DFT results

According to HSE06, nitrogen on the oxygen site near the interface of a-HfO2 on a-SiO2 (at a depth of 1.3 Å in amorphous HfO2 from interface 1, 3-fold coordinated by Hf) (remark: one site in one model; a metastable level; a nearby site is lower; a lower state of another sort isn't counted; includes a wider rearrangement of the stack; not converged with the cell's size; an unsure charge correction; this method missed its lab check) has an E(+5/+4) − EV, with EV of amorphous HfO2 of 1.97 eV, a depth of the (+5/+4) defect level below the conduction band edge of amorphous HfO2 of 3.59 eV, an E(+5/+4) − EV, with EV of amorphous SiO2 of 2.78 eV, a depth of the (+5/+4) defect level below the conduction band edge of amorphous SiO2 of 4.69 eV, an E(+4/+3) − EV, with EV of amorphous HfO2 of 1.71 eV and a depth of the (+4/+3) defect level below the conduction band edge of amorphous HfO2 of 3.85 eV.

At the r2SCAN level, an O vacancy near the interface of amorphous HfO2 on amorphous Al2O3 (4.1 Å into the amorphous HfO2 from interface 1, at a site bonded to 3 Hf) (remark: one site in one model; not converged with the cell's size; a lower structure may be missing; the same calculation in HSE06 missed its lab check) shows an E(+2/+1) − EV, with EV of amorphous HfO2 of 2.53 eV.

At the HSE06 level, V_As defect in the interface region of HfO2 on GaAs(110) (at 0.9 Å into GaAs off interface 1, the GaAs (110) upper face bordering HfO2, with bonds to 3 Ga and 1 Hf) (remark: one site in one model; a metastable level; includes a wider rearrangement of the stack; not converged with the cell's size; this method missed its lab check) shows an E(0/-1) − EV, with EV of amorphous HfO2 of 3.99 eV and a depth of the (0/-1) defect level below the conduction band edge of amorphous HfO2 of 1.56 eV.